Simulation summary

Task: estimate the RPBE result for Mo impurity at the Σ9 (114)[11̄0] symmetric tilt grain boundary in face-centered cubic Ir (one solute atom per 1.25 nm²) (remark: only its sign in r2SCAN was checked against measurements; the parted cell's thin grains changed as it relaxed).
Answer: Rice-Wang change in the work of separation per solute atom (negative if embrittling) (solute at its most stable site on either fracture surface) -0.03 eV